Within WC, Ca<sub>2</sub>NaSbO (space group No. 123) (on the lattice of NaCa2AsO) is found to have a calculated smallest direct gap of 0.437 eV.

powellite (calcium molybdenum oxide) (+3% biaxial strain in the (110) plane) was studied in HSE06+BSE, where its binding energy of the lowest direct exciton equals 1.411 eV, its energy of the lowest bright exciton equals 3.767 eV and its refractive index at 589 nm with excitons equals 2.085. Experimentally, unstrained CaMoO4 (powellite, tetragonal, I41/a) has a refractive index of 1.974 (at 589 nm).

Within r2SCAN, CuAgGa2Se2Te2 (space group P1) (remark: without LO-TO splitting) is found to have a highest zone-center phonon of 232 cm⁻¹.

Within EV93, Rb2VF4 (space group I4/mmm) is found to have a largest spin moment on one atom of 2.692 μB.

W<sub>2</sub>MoN<sub>3</sub> (space group No. 8) was studied in PET-MAD-S 1.6 (machine-learned potential), where its lowest optical phonon at the zone centre (negative if imaginary) equals 117.6 cm⁻¹.

Within PBEsol, ScLiSeTe (space group No. 156) is found to have an elastic constant C44 of -0.16 GPa, a shear modulus (Hill average) of 7.80 GPa, a Young's modulus (Hill average) of 22.01 GPa and a Poisson's ratio (Hill average) of 0.411.

2H-MoTe2 (space group P63/mmc) (-1% biaxial strain in the (0001) plane) was studied in PBEsol on HSE06 bands+SOC, where its hole mobility at 300 K (mean over directions) equals 173.5 cm²/(V s), its hole mobility at 300 K (in the strained plane, on average) equals 212.9 cm²/(V s) and its hole mobility at 300 K (normal to the strained plane) equals 94.72 cm²/(V s).

SnInSb (space group No. 186) (+1.2% uniaxial strain along [0001]) was studied in HSE06, where its calculated band gap equals 0.00 eV.

AlGaInN<sub>3</sub> (space group No. 8) was studied in HSE06 (remark: doubtful), where its hole mass (harmonic mean over directions) equals 0.507 m_e.

Cd3HgS2Se2 (space group R3m) (+3% biaxial strain in the (10-10) plane) was studied in r2SCAN, where its lattice constant c equals 42.94 Å, its density equals 5.645 g/cm³, its mean distance to the nearest neighbour equals 2.609 Å, its shortest distance from Cd to its first shell of neighbours equals 2.575 Å, its longest distance from Cd to its first shell of neighbours equals 2.696 Å and its strain normal to the (10-10) plane equals -3.292 %.

Within PBEsol, PbNa<sub>2</sub>GeSe<sub>4</sub> (space group No. 8) is found to have a calculated band gap of 1.30 eV.

Within HSEsol+SOC, ZnRh<sub>2</sub>Ta (space group No. 225) is found to have a calculated band gap of 0.00 eV.